Simulation summary

Compound; Symmetry; Method; Result
CrTiF8; I4/mcm; r2SCAN+U+rVV10; "density 2.79 g/cm³; energy above competing phases 111 meV/atom"
Ir3TaCu2S8; I-42m; hybrid DFT (HSE06); volume 17.3 Å³ per atom
In2MgSrO5; Pnnm; DFT (r2SCAN); formation energy -2.32 eV per atom
IrNi2Cr; P42/mmc; DFT (r2SCAN); volume 12.0 Å³ per atom